DFT-r2SCAN run on α-samarium metaborate, at 600 K finished: force from third-order IFCs as % of that from second-order IFCs at classical thermal displacements = 18, percentage contribution of four-phonon processes to the scattering of heat-carrying phonons = 19, tunnelling contribution as a percentage of thermal conductivity = 24
r2SCAN+rVV10 run on Ge1 S3 Se1 Zr1 in Cmc2_1, at 300 K finished: force from third-order IFCs as % of that from second-order IFCs at classical thermal displacements = 16, percentage contribution of four-phonon processes to the scattering of heat-carrying phonons = 6, tunnelling contribution as a percentage of thermal conductivity = 1
DFT-r2SCAN run on MoP (molybdenum phosphide) in P-6m2, at 300 K finished: force from third-order IFCs as % of that from second-order IFCs at classical thermal displacements = 12, percentage contribution of four-phonon processes to the scattering of heat-carrying phonons = 2, tunnelling contribution as a percentage of thermal conductivity = 0.00
DFT-r2SCAN run on Sr3SiO5 in P4/ncc, at 600 K finished: force from third-order IFCs as % of that from second-order IFCs at classical thermal displacements = 21, percentage contribution of four-phonon processes to the scattering of heat-carrying phonons = 29, tunnelling contribution as a percentage of thermal conductivity = 53